{"formula": "tetragonal Sn₄PdAu", "sg": "I4̄m2, tetragonal", "xc": "PBEsol+DMFT", "highest long-lived on-site d-electron moment in the paramagnetic (PM) phase [μ_B]": 0.000, "maximum instantaneous local moment of a d shell [μ_B]": 0.684, "QP mass enhancement": 1.003}